Computed values

Within r²SCAN+D3(BJ), InGaNAs [R3m] (remark: doubtful) is found to have a Fermi-surface average of vF of 3.595 10⁵ m/s. LuGa3 [Pm-3m, cubic] was studied in PBE (remark: doubtful), where its Fermi-surface average of vF equals 7.427 10⁵ m/s.